[r2SCAN] ruthenium monosilicide in Pm-3m, cubic, vacancy-assisted sodium migration, substitutional on the Ru site, paired with V_Ru (remark: this method missed its lab check; an upper bound; sensitive to the numerical settings): extrinsic diffusion activation energy (fixed vacancy concentration) = 3.56 eV
[r2SCAN] Mo3Al in Pm-3n, cubic, suspended (110)-oriented film, 0.61 nm in thickness,, 7-atomic-layer slab, Mo-terminated on both sides, unrelaxed spacing of 0.87 Å to the subsurface Al layer, T = 300 K, transport along [001], projected onto atomic spheres (remark: magnetic here, unlike the bulk, perhaps spuriously; functionals differ widely on its moments): proportion of the total ballistic conductance G_bal in atomic plane 7 from the top (a plane of molybdenum) = 25.3 %